Calculated properties

[DFT (r2SCAN)] LaYMg2Ni8 [R3m]: resistivity–mean free path product along the worst axis = 18.8 ×10⁻¹⁶ Ω m², spin polarisation of the current = -18 %
[DFT (r2SCAN)] NbCo6Al5 [Cmmm]: resistivity–mean free path product along the worst axis = 79.5 ×10⁻¹⁶ Ω m²